Simulation summary

ωB97M-V//r2SCAN+rVV10 gives the reaction [CHO2]* + Ru(EtCp)2 → EtCp* + [CHO2]Ru(EtCp) (Ru(EtCp)2 = bis(ethylcyclopentadienyl)ruthenium) at a full inhibitor layer of HCOOH (bound by HCOOH + OH* → CHO2* + H2O; 1.4 per nm²) on methyl-functionalized amorphous SiO2 (model of SiOCH) with 2.8 Si-CH3/nm² and 1.4 OH/nm² (1.45 nm² supercell) (remark: not checked against measurements; from a constrained structure, not a true saddle; one patch of a glass that a learned potential made; the slab may have a lower form) an ETS relative to the separated reactants of 2.89 eV and an activation energy Ea referenced to the adsorbed state of 3.66 eV.